Formula; Symmetry; System; Theory; Remark; Result
gaseous Mg(EtCp)(NH2); -; name: amido(ethylcyclopentadienyl)magnesium; B2GP-PLYP-D3(BJ)//ωB97X-D3(BJ); "not checked against measurements; the ion is at best metastable"; "adiabatic electron affinity EA_ad -0.06 eV; vertical detachment energy of the anion 0.53 eV"
Rh(EtCp)(chd) adsorbed on Rh(211) precovered with 11.2 H per nm²; -; 1.78 nm² cell, chd: 1,3-cyclohexadiene; rev-vdW-DF2; -; "minimum Rh-Rh bond length between adsorbate and surface 2.70 Å; minimum adsorbate–surface C–Rh distance 2.13 Å; maximum C–C bond distance in the adsorbate 1.53 Å; length of the longest Rh-C bond within the adsorbed species 2.30 Å"
reactant-side complex (gas-phase protolysis, W(NH2)3Cl3 + NH3 → W(NH2)4Cl2 + HCl); -; singlet; ωB97X-D3(BJ); -; "separation of the hydrogen and chlorine atoms between which the reaction forms a bond 2.39 Å; Mayer bond order (MBO) of the H–Cl bond created during the reaction 0.03"
the aqueous cleavage of the Si-O bond of Si(OH)3-OSi(NH2)3 (a cluster model of silicon oxynitride) by OH⁻; -; 3 further explicit waters, etchant at 1 mol/L, associative path; ωB97M-V/SMD//B3LYP-D4; "this method missed its lab check; the change with temperature is unreliable"; "maximum Gibbs energy rise from the reactants or any minimum to a later transition state at 80 °C 58.3 kJ mol⁻¹; per-bond log10 TST rate (rate in s⁻¹) for 1 M etchant at T = 80 °C 4.2"
amorphous Ga-Zn mixed oxide with a molar Ga-to-Zn ratio of 1:1; -; O atom (neighbours Ga at 1.81 Å (which has 4 O), Ga at 1.84 Å (4 O), Zn at 2.16 Å (4 O)), defect-free, quenched sample 1, 1 eV broadening, energy scale calibrated to ZnO's measured peak; r²SCAN with half a core hole; "not checked against measurements; a learned potential made the glass"; "maximum cross-section σ_max of the 1st of 2 O K-edge absorption peaks 1.29 Mb; cross section at the 2nd of 2 maxima in the O K-edge NEXAFS 0.47 Mb"
Ni3Si; Pm-3m; Cl hopping between interstitial positions, at the highest saddle for diffusion in three dimensions, Cl next to 4 Ni and 1 Si, host Ni displaced off the lattice sites; r2SCAN meta-GGA; rough, from a coarse k-mesh; defect relaxation volume 26.1 Å3
Al3Sc; Pm-3m; W substituting for Sc at the (111) antiphase boundary, with a shift of 1/2[1-10], relative to its site in the bulk; PBEsol on rescaled r²SCAN geometries (VASP); "not checked against measurements; the reference site may not be converged"; "E_seg (1.2 Å from the fault midplane, coordinated by 11 Al + 1 Sc) -0.829 eV; segregation energy at a site with 12 aluminum neighbours, 3.5 Å from the fault centre -0.181 eV"
amorphous 10:1:1 indium-gallium-zinc oxide; -; "In atom (bonded to 6 O; 2.53 Å from the defect) at an O vacancy (charge +2; the missing O was bonded to 2 In and 1 Ga; nearest metals Ga at 1.3 Å, In at 2.4 Å, In at 2.5 Å, Zn at 2.9 Å and In at 3.3 Å)"; LAK on r²SCAN geometries; "such values missed their lab check, which had only other elements; a learned potential made the glass; includes a lasting rearrangement of the glass"; ¹¹⁵In C_Q 74 MHz
pristine AlN(10-10); -; "Al atom (in C4H10AlO; bonded to O and C, and to 2 N of the surface) of reacted AlMe2(OiPr) (split into C4H10AlO (on Al and N) and CH3 (on Al)), coverage 0.59 per nm²"; PBEsol ΔSCF on r²SCAN+rVV10 geometries; "not checked against measurements; other products may be lower"; shift in aluminum 2p3/2 binding energy from that of aluminum bonded to O and 2 C in dimethylaluminium isopropoxide vapour -0.54 eV
the gas-phase ligand exchange VOCl3 + AlI3 → VOCl2I + AlClI2; -; -; ωB97X-D3(BJ); -; "newly formed V–I bond distance in product 1 2.47 Å; Mayer bond order (MBO) of the newly formed V–I bond in the first product 1.25; Hirshfeld stockholder charge on the first product's vanadium atom 0.39 e"
surface-bound Ni(CH2CHCH2)(CH2CHCH) on aluminum-terminated Ni2Al3(10-11); -; -; r²SCAN+rVV10//rev-vdW-DF2; the same calculation in rev-vdW-DF2 missed its lab check; formation energy E_f with respect to solid nickel and gaseous CH4 and H2 4.29 eV
diffusion of the interstitial F along the coincidence interface of Al-terminated θ-CuAl2(001) with O-terminated α-quartz SiO2(0001); -; matched at 3:5 surface cells, rotated by 15°, SiO2 strained by 3.5% and -0.4%; DFT (PBEsol); "the same calculation in r2SCAN missed its lab check; an idealized interface"; "energy barrier to migration along [010] 1.71 eV; energy barrier to migration along [-100] 1.71 eV; excess migration barrier over bulk for the easiest direction 1.47 eV; migration barrier in the easiest direction minus the bulk's, plus the segregation energy -0.31 eV"